Q: What does r2SCAN+rVV10 give for the etch step *MoI3 + *I → MoI4(g) (the Mo is an adatom, and takes I from the terrace) on Mo(110) with its terrace covered by 3.6 I per nm² (1.12 nm² supercell)?
A: The Mo-I distance at the transition state (a bond that the reaction forms) is 3.80 Å, the Mo-I distance at the transition state (a bond that the reaction breaks, shortest of 3) is 2.75 Å, the Mo-I distance at the transition state (a bond that the reaction breaks, longest of 3) is 3.64 Å and the lower bound on the transition state's imaginary frequency is 43 cm-1.